Calculated properties

amorphous multicomponent oxide with In, Ga and Zn cations in a mole ratio of 1:4:1, O atom (bonded to 1 In and 2 Ga at 1.86 to 2.18 Å), non-defective cell, melt-quench realization 3 | HSE06 on r²SCAN geometries (remark: such values missed their lab check; a learned potential made the glass) | ¹⁷O QCC (C_Q): 4.80 MHz
amorphous In-Ga oxide (In:Ga = 2:1), 13 non-hydroxyl O atoms (those within 4 Å of the defect) at interstitial H (charge +1; as a hydroxyl; nearest metals In at 2.3 Å, In at 2.5 Å, In at 2.8 Å, In at 2.8 Å and In at 2.8 Å) | r²SCAN (remark: not checked against measurements; a learned potential made the glass; without the cell's charged background, about 0.2 eV higher per unit of positive charge) | mean O 1s binding energy shift in the initial-state approximation, relative to the same atoms without the defect: -0.03 eV
OH adsorbed on Si-terminated Mo3Si(110) precovered with 17.7 Si per nm², 1.35 nm² cell | optB88-vdW//rev-vdW-DF2 (remark: the same calculation in rev-vdW-DF2 missed its lab check on clean surfaces; the search may have missed a lower arrangement of the layer) | E_f (vs. H2O(g), H2(g)): -1.17 eV | ΔE_ads relative to the clean surface (positive = weaker adsorption): -0.31 eV
MgO, Cr(Mg) defect, charge +2, spin 1, about C2h symmetry, nucleus: Cr with 6 O at 1.92 to 1.99 Å, part of the defect and with the most spin | PBEsol on HSE06 geometries | Voronoi spin population of the atom: 1.896 electrons
pristine Ir(111), Se atom (bonded to 2 H, and to Ir of the surface) of intact adsorbed H2Se, surface concentration Γ = 0.98 nm⁻² | RPBE ΔSCF on r²SCAN+rVV10 geometries (remark: its lab check passed, but had no case like this; its calibration, in a metal, may not carry over; at best metastable, as a reacted form is lower) | Se 3d5/2 BE (vs. E_F, one-point calibration to experiment): 55.99 eV
N on O's site with added F near the interface of amorphous Al2O3 on amorphous InGaZnO4, 2.5 Å into the amorphous InGaZnO4 from interface 1 | r²SCAN (remark: one site in one model; a metastable level in HSE06; the glass itself may hold the carrier; the same calculation in HSE06 missed its lab check) | (0/-1) charge transition level above the a-InGaZnO4 VBM: 0.47 eV
hydroxylated (010) surface of β-Ga2O3 with OH densities of 5.8 nm⁻² (terminal) and 5.8 nm⁻² (bridging), surface O atom (bonded to H and Ga, and to Ga of the adsorbate; 0.3 Å below the adsorbate-free surface's top heavy atom) beside the adsorbed product of the step O-GaEt2* + O3 → O-GaEt(CH2CH2-OOOH)* (earlier: GaEt3 binds at O-H and loses Et as C2H6), surface concentration Γ = 0.73 nm⁻² | HSE06 ΔSCF on r²SCAN+rVV10 geometries (remark: its lab check passed, but had no case like this; the product may have lower forms) | O 1s core ionization energy (relative to the vacuum level of the surface with no adsorbate, calibrated using one experimental peak): 537.45 eV | O 1s core-level shift with respect to the substrate line: 1.70 eV
(2×1) Si0.5Ge0.5(100) with one hydrogen atom chemisorbed on each atom of the surface dimers, etch step (*Si)GeF3 + HF(g) → *SiH + GeF4(g) (HF breaking the last Ge-Si back bond; once the site has reacted with 2 HF), initial d(Ge-F) = 1.73, 1.75, 1.75 Å and d(Ge-Si) = 2.39 Å at the reacting Ge, 2.39 Å bond broken, cell area 1.22 nm² | RPBE//r²SCAN+rVV10 (remark: not checked against measurements; one random arrangement of the alloy) | E_ads = E(surface + reactant) − E(surface) − E(reactant): -0.14 eV